Computed values

Ni5AuSn2 [No. 38], same cell size and shape as Cu5AuSn2 by DFT-PBEsol -> nearest-neighbor distance averaged over all atoms 2.644 Å, mean bond length between the Ni site and its 12 nearest neighbours 2.746 Å
TaNbSe5 [No. 6], same cell size and shape as TaNbS5 by DFT-PBE -> nearest-neighbor distance averaged over all atoms 2.441 Å, first-shell ⟨d⟩ at the Se site 2.506 Å
ilmenite (TiFeO3), shear strain of +2.25% between the [1-100] and [0001] directions by DFT-PBEsol -> nearest-neighbor distance averaged over all atoms 1.918 Å, shortest bond length from Fe to its first coordination sphere 2.014 Å, distance from iron to the furthest atom in its first coordination sphere 2.165 Å
Ga6AlP3As4 [No. 160], uniaxial [11-20] strain of +3%, laterally clamped by DFT-PBEsol -> nearest-neighbor distance averaged over all atoms 2.407 Å, shortest bond length from Ga to its first coordination sphere 2.366 Å, distance from gallium to the furthest atom in its first coordination sphere 2.463 Å
GeSnSSe [No. 160], (0001) plane strained biaxially by +2%, remaining dimensions unchanged by DFT-PBEsol -> nearest-neighbor distance averaged over all atoms 2.744 Å, shortest bond length from Ge to its first coordination sphere 2.724 Å, distance from germanium to the furthest atom in its first coordination sphere 2.898 Å
cuprite Cu2O, shear strain of +6.75% between the [001] and [110] directions by DFT-PBE -> nearest-neighbor distance averaged over all atoms 1.866 Å, shortest bond length from Cu to its first coordination sphere 1.862 Å, distance from copper to the furthest atom in its first coordination sphere 1.873 Å
In2ClI [No. 38], (001) plane strained biaxially by +3.6%, remaining dimensions unchanged by rVV10 -> nearest-neighbor distance averaged over all atoms 3.041 Å, shortest bond length from In to its first coordination sphere 2.829 Å, distance from indium to the furthest atom in its first coordination sphere 3.829 Å
Ge5SiN8 [No. 6], (100) plane strained biaxially by +2%, remaining dimensions unchanged by DFT-PBEsol -> nearest-neighbor distance averaged over all atoms 1.829 Å, shortest bond length from N to its first coordination sphere 1.756 Å, distance from nitrogen to the furthest atom in its first coordination sphere 1.896 Å